[PW91] Nb₃Ti₂N₅ in #139: density of states within about 0.2 eV of the Fermi level = 0.458 states/eV per atom
[PW91] Fe₃Cu₅ in #25: density of states within about 0.2 eV of the Fermi level = 0.665 states/eV per atom, spin polarisation near the Fermi level = -49.95 %, largest spin moment on one atom = 2.626 μB
[AM05] NbS₂, 2D form: density of states within about 0.2 eV of the Fermi level = 0.853 states/eV per atom
[GGA-PBE] Ti₃MoCN in #44, uniaxially strained by +3% along [010]: density of states within about 0.2 eV of the Fermi level = 0.471 states/eV per atom, energy relative to the unstrained cell = 10.75 meV/atom, uniaxial stress, positive in tension = 8.650 GPa